rev-vdW-DF2//r²SCAN+rVV10 gives the reaction O-H* + SiH3(NiPr2) → O-SiH3* + HNiPr2 (first ligand exchange) on α-cristobalite SiO2(101) surface with a single-silanol density of 4.9 nm⁻² (lateral cell area of 1.63 nm²) (remark: not checked against measurements) an adsorption energy prior to reaction, negative for binding of -0.75 eV, a net reaction energy including product desorption, from separated reactants to separated products of -0.69 eV, a reaction energy ΔE, separated reactants → adsorbed products (before desorption) of -1.03 eV and an E_des of the gaseous product of 0.34 eV.

rev-vdW-DF2//r²SCAN+rVV10 gives the etch step (*Si)2(*SiH)CF + HF(g) → (*Si)2CHF + *SiHF (HF breaking the C-Si dimer bond; C in place of the reacting Si atom) on Si(100)-(2×1), with one H on each dimer atom (1.18 nm² cell) (remark: not checked against measurements) a pre-reaction adsorption energy (negative = favorable) of -0.28 eV and an E(product) − E(separated reactants) of -2.01 eV.